DFT results

Within PBEsol, Ca2ZnNAs (space group P21/m) (remark: doubtful) is found to have a mean electronic relative permittivity of 9.123, a mean lattice thermal conductivity at 300 K of 3.636 W/(m K), a mean lattice thermal conductivity at 300 K with a single isotope of each element of 3.671 W/(m K) and a long-wavelength refractive index (mean over directions) of 3.021.